DFT results

## the reaction CH3NCCH* → CH2NCCH* + H* on Ru(10-11)
harmonic transition-state theory on rev-vdW-DF2 results
remark: this method missed its lab check on barriers
log10(k1/s⁻¹), forward step, T = 200 °C: 6.0
log10(k1/s⁻¹), forward step, T = 300 °C: 7.1
log10(k1/s⁻¹), forward step, T = 400 °C: 8.0
log10 of the reverse rate constant in s⁻¹ at 300 °C, per site at unit coverages: 6.7

## reaction Mo((CH3)3CN)2(N(CH3)2)2* → Mo((CH3)3CN)2(CH3NCH2)(N(CH3)2)* + H* on Mo(110) precovered with 24.0 B per nm², periodic surface cell of 1.75 square nanometres
harmonic transition-state theory on rev-vdW-DF2 results
remark: this method missed its lab check on clean surfaces' barriers; the barrier may be too high, as the path starts above the reactants' lowest state; the search may have missed a lower arrangement of the layer
log10(k1/s⁻¹), forward step, T = 200 °C: -3.5
log10(k1/s⁻¹), forward step, T = 300 °C: -0.6
log10(k1/s⁻¹), forward step, T = 400 °C: 1.4
log10 of the reverse rate constant in s⁻¹ at 300 °C, per site at unit coverages: -3.2
log10 of the probability of reaction per surface impingement from the gas at 300 °C: 0.0